1. VTaO4 [R-3m]: GGA-PBE volume 10.0 Å³/atom
2. In2NSb [P-4m2]: r²SCAN volume 24.0 Å³/atom